DFT results

[HSE06] AgIn3As2Te2 in P-4m2, Tl substituting for In (next to 2 As and 2 Te), 1 in 12: computed widest band gap in the vicinity of the Fermi level = 0.376 eV, computed E_LUMO − E_HOMO = 0.376 eV
[LDA] ScCr2Te4 in C2/m, (001) surface, 12.2 Å film: DOS within ~0.2 eV of EF = 0.582 states/eV per atom, DOS spin polarization near EF = 54.63 %, maximum site-projected spin moment = 3.564 μ_B
[GGA-PBEsol] Mn3Fe3Co2Ni4 in P4mm, #99, Pt on the Co site (Pt_Co) (next to 4 Co, 4 Fe and 4 Mn), doped with 12.5% platinum: lattice parameter along the a axis = 2.450 Å, cell parameter along the c axis = 21.21 Å, mean distance between the dopant and its 12 nearest neighbours = 2.512 Å, lattice volume change on a per-atom basis = 1.286 %
[LDA+U] (100) Ti4CO5 surface in C2/m, #12, d_slab = 18.3 Å (remark: doubtful: it includes the strain energy of another functional's geometry): surface formation energy = 0.92 J m⁻²
[SevenNet-0 (machine-learned potential)] Ta6Nb in R-3, #148: shear modulus (VRH average) = 10.72 GPa, VRH Young's modulus = 31.59 GPa, C11 = 207.5 GPa, C12 = 184.2 GPa, C13 = 188.7 GPa, C33 = 203.7 GPa
[r²SCAN] PtAs in P-3m1, Cu substituting for Pt, 1 in 18: lattice parameter along the a axis = 3.844 Å, cell parameter along the c axis = 6.039 Å, mean distance between the dopant and its 3 nearest neighbours = 2.402 Å, lattice volume change on a per-atom basis = -0.408 %
[vdW-DF-cx] (111) Ti6In2N surface in Fm-3m, #225, d_slab = 19.1 Å: DOS within ~0.2 eV of EF = 1.321 states/eV per atom
[HISS] rhombohedral LaGaO3, Nd on the La site (Nd_La), sublattice concentration 1/6: computed E_LUMO − E_HOMO = 6.486 eV, net spin magnetisation per cell = 3 μ_B, maximum site-projected spin moment = 2.904 μ_B
[HSE12] Cu8GaAl2 in P-1, #2, Au on the Cu site (Au_Cu) (site 3 of 4), sublattice concentration 1/24: DOS within ~0.4 eV of EF = 0.199 states/eV per atom
[SCAN] Al2Ge2O7 in C2/c, (001) surface, 9.1 Å film (remark: doubtful: it includes the strain energy of another functional's geometry): surface formation energy = 1.39 J m⁻²
[GGA-PBEsol] Ru2NiCuAl4 in Cm: DOS within ~0.4 eV of EF = 0.355 states/eV per atom
[HSE06] (010) orthorhombic AgGaS2 surface, d_slab = 7.9 Å: ⟨dNN⟩ = 2.298 Å, distance between the top and bottom atomic planes of the slab = 7.000 Å, smallest interatomic separation = 2.147 Å
[MS1] (100) NaAg2Cl3 surface in I4/mmm, #139, d_slab = 7.8 Å: VBM depth below vacuum = 5.49 eV
[GGA-PBEsol] (010) Pt3Ni4 surface in Immm, #71, d_slab = 8.9 Å: DOS within ~0.2 eV of EF = 1.543 states/eV per atom, DOS spin polarization near EF = -58.75 %, maximum site-projected spin moment = 0.838 μ_B
[HSE06] (11-20) Li2MgZnN2 surface in R3m, #160, d_slab = 5.2 Å: VBM depth below vacuum = 4.38 eV
[PET-OMAD-S (machine-learned potential)] (11-20) Lu2Te3 surface in R-3, #148, d_slab = 3.7 Å: surface formation energy = 0.56 J m⁻²